## InP, Sn_In–Vac_P, charge +1, spin 1/2, about Cs symmetry, nucleus: P with 3 In at 2.56 to 2.57 Å and 1 Sn at 2.61 Å, 4.91 Å from the atom with the most spin, mean of 2 alike
HSE06 hybrid DFT results
remark: this charge is never the stable one; the isotropic part lacks core polarization
isotropic ³¹P hyperfine coupling a: 123 MHz
axial ³¹P hyperfine coupling b (A∥ = a + 2b): 15.2 MHz

## GaP, Cd_Ga–Mg_Ga, charge -1, spin 1/2, about Cs symmetry, nucleus: P with 3 Ga at 2.33 to 2.35 Å and 1 Cd at 2.52 Å, 3.92 Å from the atom with the most spin
DD-PBE0 on HSE06 geometries results
remark: the isotropic part lacks core polarization
isotropic ³¹P hyperfine coupling a: 56.5 MHz
axial ³¹P hyperfine coupling b (A∥ = a + 2b): 50.9 MHz